First-principles data

With r2SCAN+rVV10, we obtain for C15H16N2O3 (P-1) a N 2p electron count per atom (filled states) of 3.1 and a barycentre of the filled part of the N 2p band referenced to the valence band edge E_v of -5.61 eV.
Calculations on rhombohedral Ba2Pd2Ga (R-3m) with r2SCAN+rVV10 yield a Ga 4p electron count per atom (filled states) of 2.4 and a gallium 4p band centre (filled states only, Fermi level at zero) of -2.80 eV.